DFT results

GGA-PBE gives TaNb2BiO10 [Amm2] a formation enthalpy of -2.1 eV per atom.